First-principles data

Crystal, Symmetry, Theory, Remark, ΔE (vs. P21 phase) [meV per atom]
MnIrO4, P2/m, MACE-MPA-0 (machine-learned potential), doubtful: it includes the strain energy of another functional's geometry, -1.11